First-principles data

the gas-phase dissociation SnH2(py) → SnH2 + pyridine (py: pyridine) was studied in r2SCAN-D4//ωB97X-D3(BJ) (remark: not checked against measurements), where its BDE at 0 K equals 1.01 eV.
the gas-phase dissociation InMe3(NCMe) → InMe2(NCMe) + CH3 (NCMe: acetonitrile) was studied in B2GP-PLYP-D3(BJ)//ωB97X-D3(BJ) (remark: not checked against measurements), where its BDE at 0 K equals 2.76 eV.
Within ωB97M-V//ωB97X-D3(BJ), the gas-phase dissociation As(vinyl)2 → As(vinyl) + C2H3 (remark: not checked against measurements) is found to have a BDE at 0 K of 3.08 eV.
Within r2SCAN-D4//ωB97X-D3(BJ), the gas-phase dissociation TiMe3 → TiMe2 + CH3 (remark: not checked against measurements) is found to have a BDE at 0 K of 2.64 eV.
the gas-phase dissociation AlMe3(NH3) → AlMe3 + NH3 was studied in CCSD(T)//ωB97X-D3(BJ) (remark: not checked against measurements), where its BDE at 0 K equals 0.99 eV.
Within PBE0-D3(BJ)//ωB97X-D3(BJ), the gas-phase dissociation TiCl2Br → TiClBr + Cl (remark: not checked against measurements) is found to have a BDE at 0 K of 4.44 eV.
Within PBE0-D3(BJ)//ωB97X-D3(BJ), the gas-phase dissociation TaF5(OMe2) → TaF5 + Me2O (remark: not checked against measurements) is found to have a BDE at 0 K of 1.00 eV.
the gas-phase dissociation MoO(OEt) → MoO + OEt was studied in PBE0-D3(BJ)//ωB97X-D3(BJ) (remark: not checked against measurements; a structure keeps a stray imaginary mode), where its BDE at 0 K equals 4.32 eV.
the gas-phase dissociation Ir(EtCp)(CO)2 → Ir(CO)2 + EtCp was studied in PBE0-D3(BJ)//ωB97X-D3(BJ) (remark: not checked against measurements), where its BDE at 0 K equals 4.15 eV.
Within PBE0-D3(BJ)//ωB97X-D3(BJ), the gas-phase dissociation GeFBr3 → GeFBr2 + Br (remark: not checked against measurements) is found to have a BDE at 0 K of 3.13 eV.
Within PBE0-D3(BJ)//ωB97X-D3(BJ), the SiH2(NiPr2) + H channel of gas-phase SiH3(NiPr2) dissociation (remark: not checked against measurements) is found to have a BDE at 0 K of 3.55 eV.
the ReO(NH2) + O channel of gas-phase ReO2(NH2) dissociation was studied in CCSD(T)//ωB97X-D3(BJ) (remark: not checked against measurements; some of this molecule's thresholds have a large triples correction), where its BDE at 0 K equals 7.29 eV.
the gas-phase dissociation Mo(EtCp)(CO)(NO) → Mo(EtCp)(CO) + NO was studied in B2GP-PLYP-D3(BJ)//ωB97X-D3(BJ) (remark: not checked against measurements; spin-contaminated), where its BDE at 0 K equals 3.92 eV.
Within B2GP-PLYP-D3(BJ)//ωB97X-D3(BJ), the InBr + Cl channel of gas-phase InClBr dissociation (remark: not checked against measurements) is found to have a BDE at 0 K of 1.81 eV.
Within CCSD(T)//ωB97X-D3(BJ), the gas-phase dissociation GeH2FCl → GeH2Cl + F (remark: not checked against measurements) is found to have a BDE at 0 K of 5.44 eV.
Within B2GP-PLYP-D3(BJ)//ωB97X-D3(BJ), the gas-phase dissociation Si(OH)(OtBu)3 → Si(OH)(OtBu)2 + OtBu (remark: not checked against measurements) is found to have a BDE at 0 K of 5.45 eV.